DFT results

- ZrTaMo2Se8, sheet: r²SCAN electronic density of states near the Fermi level (within about 0.2 eV) 0.477 states/eV per atom
- tetragonal WMoO6 (P4/mmm, #123), at a pressure of 2.5 GPa: PBE volume 13.7 A^3/atom
- TiNb2N3 (P-3m1): PET-OMAD-S (machine-learned potential) C44 188.7 GPa, isotropic Poisson ratio (VRH) 0.297, polycrystalline longitudinal sound velocity 7.883 km/s, polycrystalline shear wave velocity 4.238 km/s, θ_D^el 651.6 K
- monoclinic HfGeSi4N8 (Pm, #6), (001) biaxial strain, ε_∥ = +2.4%, ε_⊥ = 0: SevenNet-l3i5 (machine-learned potential) strain energy E_s 17.20 meV per atom, mean in-plane stress σ_∥ (positive = tensile) 9.251 GPa
- cubic Sr2InVO6 (Fm-3m, #225): PBEsol theoretical E_g 1.65 eV
- monoclinic HfNbO4 (Pc, #7): LDA (remark: doubtful: it includes the strain energy of another functional's geometry) formation enthalpy -3.40 eV/atom
- WSeTe, sheet, biaxial strain ε_∥ = +2%: PBEsol lowest ω_opt(Γ) (< 0 if imaginary) 138.8 cm⁻¹
- Cd2STe (P-4m2), +0.5% biaxial strain in the (110) plane: LDA strain energy E_s 0.182 meV per atom, mean in-plane stress σ_∥ (positive = tensile) 0.205 GPa
- Ba3PbO (Pm-3m), on the lattice of Sr3PbO: r²SCAN average distance from each atom to its closest neighbor 2.801 angstrom, average distance from the Ba site to its 2 nearest neighbors 2.586 angstrom
- monoclinic Ni3Cd4 (C2/m, #12): PBE DOS at E_F 0.631 states/eV per atom
- ScCu2 (I4/mmm): PBE electronic density of states near the Fermi level (within about 0.2 eV) 0.399 states/eV per atom, avg. Fermi velocity v_F 4.961 10⁵ m/s
- antiperovskite Sr3PbO (Pm-3m): r²SCAN formation enthalpy -1.68 eV/atom
- NiCuZn2 (Pmmm), +2.4% biaxial strain in the (010) plane: PBEsol electronic density of states near the Fermi level (within about 0.2 eV) 0.413 states/eV per atom, avg. Fermi velocity v_F 6.659 10⁵ m/s
- SiGeO4 (F-43m): PBEsol+U theoretical E_g 4.39 eV
- tetragonal Pb2TiTaO6 (P4/mmm, #123): SevenNet-0 (machine-learned potential) lowest ω_opt(Γ) (< 0 if imaginary) -41.03 cm⁻¹
- orthorhombic Si2GeSn (Pmm2, #25), uniaxial strain ε = +1% along [001]: PBEsol strain energy E_s 0.639 meV per atom, tension-positive uniaxial stress 0.866 GPa